DFT results

| compound | space group | method | remark | formation energy [eV/atom] |
|---|---|---|---|---|
| Ga1 Ru4 Sc2 Zn1 | P4/mmm | DFT-r2SCAN | - | -0.33 |
| K1 Nb1 O6 Sc2 | C2/m | r2SCAN+D3(BJ) | doubtful: it includes the strain energy of another functional's geometry | -3.21 |
| Pb4Br4I3Cl | Cm | r2SCAN+rVV10 | - | -1.15 |
| K3RbLi2Bi2 | Pm | DFT-PBEsol | - | -0.42 |
| ordered Si1.5Ge0.5C | I-4m2 | DFT-PBEsol | - | 0.15 |
| Mg4HgSTe4 | R3m | PET-OMAD-S (machine-learned potential) | - | -0.76 |
| In1 S1 Te1 | Cmcm | TM | - | -0.40 |
| Co1 Fe1 Ni1 | Imm2 | DFT-HSE06 | - | -0.14 |
| Ag1 Au1 Co2 Si4 Sr2 | C222 | DFT (LDA) | doubtful: it includes the strain energy of another functional's geometry | -0.39 |
| In2Sc3P5 | C2/m | r2SCAN+D3(BJ) | - | -1.00 |
| As1 Ga4 N2 P1 | R3m | r2SCAN+SOC | - | -0.23 |
| MgCdZnS3 | P1 | DFT-PBEsol | - | -0.96 |
| Sc2InGaN4 | P2/m | DFT-PBEsol | - | -1.01 |
| ordered CdSiP0.5Sb1.5 | C2 | mBEEF | - | -0.02 |
| La1 Nb1 O6 Sr2 | C2/m | SevenNet-0 (machine-learned potential) | - | -3.02 |
| Ba1 Li2 O4 Si1 | I-42m | RPA@r2SCAN | - | -2.87 |
| Au2In2B | Immm | OFR2 | doubtful: it includes the strain energy of another functional's geometry | 0.28 |
| F6 Mo1 Sr1 | C2/m | DFT-HSE06 | doubtful: it includes the strain energy of another functional's geometry | -3.17 |
| SrMg2InSn | I4mm | MS-B86bl | doubtful: it includes the strain energy of another functional's geometry | -0.41 |
| Ca2 Hf1 N4 Ta1 | P2/m | DFT-PBEsol | - | -1.56 |
| C1 N3 Zr4 | Amm2 | DFT-PBEsol | - | -1.21 |
| Ba2 I1 N2 | C2/c | DFT-PBEsol | - | -1.18 |
| ordered Al2Hf0.5Zr0.5N2 | P2/m | HSE06+D3(BJ) | - | -1.12 |
| Sn3GeS8 | C2 | WC | doubtful: it includes the strain energy of another functional's geometry | -0.32 |